DFT results

compound, system, theory, remark, r(Ru···C) of the scissile bond in the transition structure [angstrom], "rigid-slab imaginary frequency at the first-order saddle point, given as a positive number [cm^-1]", "q_ads(TS), net Bader charge [e]", zero-point vibrational energy correction to the forward reaction barrier [eV]
reaction Ru(chd)(CO)3* → Ru(CO)3* + chd* on Ru(10-15) precovered with 5.9 CO per nm², "1.69 nm² cell, chd: 1,3-cyclohexadiene", rev-vdW-DF2, "the barrier may be far too high, as the path may not begin at the reactant's lowest pose; DFT didn't follow the whole path", 3.17, 140, -1.18, -0.12